[r2SCAN] manganese metavanadate [C2/m, #12], at 16 GPa: maximum local spin moment = 4.148 μB
[LDA] Cr2Se3 [R-3]: formation energy from the elements = -0.4 eV per atom [observed: Cr2Se3 (γ): formation enthalpy -246.7 kJ/mol (298.15 K, from Gibbs energy at 453 K and calorimetric entropies, electrochemical cell)]
[LDA] Au6SbAsO8 [P23, #195], on the lattice of Ag6SbAsO8: electronic density of states near the Fermi level (within about 0.4 eV) = 0.479 states/eV per atom
[r2SCAN] In3Ga3PAs5 [Pmm2, #25]: formation energy from the elements = -0.4 eV per atom
[r2SCAN] Y3AlN4 (yttrium aluminum nitride) [Cm, #8]: average volume per atom = 16 Å³/atom
[PBEsol] Hf3SiO8 [P2/m, #10] (remark: doubtful): average volume per atom = 11 Å³/atom
[RPBE] Li8Se3O [Pm-3m], on the lattice of Li8S3O: calculated smallest valence-to-conduction band gap at the same k-point = 2.637 eV
[r2SCAN+D3(BJ)] Cd5S2SeTe2 [R3m] (remark: doubtful: it includes the strain energy of another functional's geometry): formation energy from the elements = -0.6 eV per atom
[PBE+U] TaNb2VO10 (tantalum niobium vanadium oxide) [Pm, #6], at 8 GPa: CBM effective mass = 1.46 m₀
[PBE+D3(BJ)] Hf3S3Te2Se [P31m], -1% uniaxial strain along [11-20]: strain energy = 0.809 meV/atom, uniaxial stress (+ tensile, − compressive) = -0.953 GPa
[PBE] LaSi2TaO8 [I-4m2] (remark: doubtful): hole effective mass (harmonic mean over directions) = 1.365 m₀
[r2SCAN] Li6CdCl8 (lithium cadmium chloride) [Fm-3m, #225]: K_0 = 31 GPa
[PET-OMat-S+D3(BJ) (machine-learned potential)] WMoO4 (tungsten molybdenum oxide) [P-6m2, #187], -3% biaxial strain in the (0001) plane: strain energy = 49.98 meV/atom, average in-plane normal stress (+ tensile, − compressive) = -23.70 GPa
[SevenNet-0 (machine-learned potential)] Ta2W2CN3 [Imm2, #44], -1.2% uniaxial strain along [100]: average volume per atom = 11 Å³/atom
[LDA] Ba3W2O8 (barium tungsten oxide) [R-3m, #166] (remark: doubtful): electronic density of states near the Fermi level (within about 0.4 eV) = 0.590 states/eV per atom
[PBEsol] ZnHgSeTe [R3m, #160], -1.5% biaxial strain in the (10-10) plane: unit-cell parameter c = 21.02 Å, theoretical density = 7.016 g/cm^3, nearest-neighbor distance averaged over all atoms = 2.576 Å, shortest Zn nearest-neighbour distance = 2.540 Å, distance from zinc to the furthest atom in its first coordination sphere = 2.608 Å, out-of-plane strain normal to (10-10) = 1.659 %
[HSE06@PBE] K6ZnS4 (potassium zinc sulfide) [P6_3mc, #186], -0.75% uniaxial strain along [11-20]: calculated smallest valence-to-conduction band gap at the same k-point = 3.069 eV
[PET-OMat-S (machine-learned potential)] BC2N [Pmm2, #25]: average volume per atom = 6 Å³/atom
[PBEsol] Al4As3P [P3m1, #156]: transverse elastic wave velocity in the polycrystal = 3.410 km s⁻¹, Debye characteristic temperature from elastic data = 401.9 K
[PBE+D4] Ga3Al3N5As [Cm, #8]: formation energy from the elements = -0.8 eV per atom
[PW91] tetragonal hafnium oxide: calculated energy gap = 4.7 eV [observed: HfO2 (amorphous): band gap 5.7 eV (electron energy loss spectroscopy)]
[SevenNet-l3i5 (machine-learned potential)] In5GaN6 (indium gallium nitride) [Cm, #8]: average volume per atom = 15 Å³/atom
[PBE] Ga3Al3N4As2 [Cm]: shortest Al nearest-neighbour distance = 2.025 Å, distance from aluminum to the furthest atom in its first coordination sphere = 2.072 Å
[PBE] KEuAu2Al2 intermetallic [Cm, #8] (remark: doubtful): electronic density of states near the Fermi level (within about 0.2 eV) = 0.706 states/eV per atom, electron spin polarization in an energy window around E_F = 42.48 %
[PBEsol] NiTl4 intermetallic [Im-3m, #229], at 2 GPa: lattice parameter a = 6.238 Å, theoretical density = 11.99 g/cm^3, nearest-neighbor distance averaged over all atoms = 2.701 Å, mean bond length between the Ni site and its 8 nearest neighbours = 2.701 Å
[PBE] GeSi3 [P-4m2, #115], -3% biaxial strain in the (100) plane: minimum optical phonon frequency ω_min at the Γ point (imaginary modes negative) = 108.2 cm-1
[PBEsol] AgGaOTe [R3m, #160]: average volume per atom = 19 Å³/atom
[PBEsol] Ti2NI [P-6m2, #187]: formation energy from the elements = -0.7 eV per atom
[PBEsol] RbLi4La intermetallic [P6/mmm, #191], -2% uniaxial strain along [0001]: average volume per atom = 34 Å³/atom
[PBEsol] InBAsSb [Pmm2], -0.5% biaxial strain in the (001) plane: average volume per atom = 22 Å³/atom
[HSE06@PBE] SrBi2Te4, sheet: CBM depth below vacuum = 4.1 eV
[PET-OMat-S (machine-learned potential)] hafnium silicate [F-43m, #216]: frequency of the highest optical mode at Γ in the computed cell = 1124 cm-1